Calculated properties

* SrMgH4 (space group Cmc21), Sr-site La (La(Sr)), site fraction 1/8: PBEsol substitution energy 0.36 eV
* shandite-type Pd3Pb2Se2, Pb-site Sn (Sn(Pb)) (6-fold site), site fraction 1/8: r2SCAN substitution energy 0.21 eV
* HfRh6Ge3P (space group P-6m2), Ga substituting for Ge, 1 in 9: TM (remark: doubtful: it includes the strain energy of another functional's geometry) substitution energy 0.08 eV
* Ta3Mo13 (space group Amm2), Ta-site Hf (Hf(Ta)) (site 1 of 2), site fraction 1/6: MACE-MPA-0 (machine-learned potential) substitution energy 0.22 eV
* Ag2HfCl6, Ag-site Zn (Zn(Ag)) in a sheet, site fraction 1/8: PET-OMat-S+D3(BJ) (machine-learned potential) substitution energy -0.33 eV
* CrNi7 (space group Fm-3m), Co substituting for Ni (next to 12 Ni), 1 in 28: PBEsol substitution energy -0.13 eV
* Pb4S2SeTe (space group P-1), Te-site Bi (Bi(Te)), site fraction 1/4: r2SCAN substitution energy 1.90 eV
* Hf3TaAl2C2 (space group P3m1), Hf-site Zr (Zr(Hf)) (site 2 of 3), site fraction 1/12: MS-PBEl (remark: doubtful: it includes the strain energy of another functional's geometry) substitution energy 0.06 eV
* ZrTiPd2Cu2In2 (space group P-4m2), Zr-site Hf (Hf(Zr)), site fraction 1/4: HSE06 substitution energy 0.21 eV
* Ti2HgCl4 (space group P-1), Cl-site Se (Se(Cl)) (site 2 of 2), site fraction 1/16: N12 (remark: doubtful: it includes the strain energy of another functional's geometry) substitution energy 1.13 eV
* Ti2Si3C5 (space group Imm2), C-site N (N(C)) (next to 4 Si), site fraction 1/25: MACE-MPA-0 (machine-learned potential) substitution energy -2.28 eV
* Nb5Se4 (space group I4/m), Nb-site Al (Al(Nb)) (7-fold site), site fraction 1/15: HSE06 (remark: doubtful: it includes the strain energy of another functional's geometry) substitution energy 1.58 eV
* SnSi3 (space group P3m1), Sn-site Al (Al(Sn)) (site 2 of 2), site fraction 1/8: AM05 (remark: doubtful: it includes the strain energy of another functional's geometry) substitution energy 0.03 eV
* disilicon dinitride oxide (Si2N2O) (space group Cmc21), Si-site Mn (Mn(Si)), site fraction 1/16: PBEsol substitution energy 4.49 eV
* TiIrSi (space group P31m), W substituting for Ti, 1 in 9: PET-OMat-S (machine-learned potential) substitution energy 1.56 eV
* alpha-tantalum metal, substitutional Re (Re(Ta)), site fraction 1/32: PET-OMat-S (machine-learned potential) substitution energy -0.93 eV
* TaMoS2Se2 (space group P3m1), Se-site Sb (Sb(Se)) (site 1 of 4), site fraction 1/12: rVV10 substitution energy 1.80 eV
* Sr2MgIn2 (space group P4/mbm), In-site Zn (Zn(In)), site fraction 1/12: PBEsol (remark: doubtful) substitution energy 0.59 eV
* FeCo2Ga (space group Fm-3m), In substituting for Fe, 1 in 8: r²SCAN+rVV10 substitution energy 1.90 eV
* Y2Pd5Cu5 (space group Pmmm), Pd-site Cd (Cd(Pd)) (next to 4 Cu, 5 Pd and 3 Y), site fraction 1/10: PET-OMat-S (machine-learned potential) substitution energy 0.84 eV
* δ-tungsten mononitride, W-site Ni (Ni(W)), site fraction 1/18: PET-OMat-S (machine-learned potential) substitution energy -0.66 eV
* BeAs2 (space group C2/c), Sb substituting for As (site 2 of 5), 1 in 16: PBEsol substitution energy 0.44 eV
* Rb2Cu2HfTe4 (space group C222), Te-site Se (Se(Te)), site fraction 1/16: PET-OMat-S (machine-learned potential) substitution energy -0.53 eV
* ScNi2Cu4 (space group I4/mmm), Sc-site Ta (Ta(Sc)), site fraction 1/4: LDA (remark: doubtful: it includes the strain energy of another functional's geometry) substitution energy 1.81 eV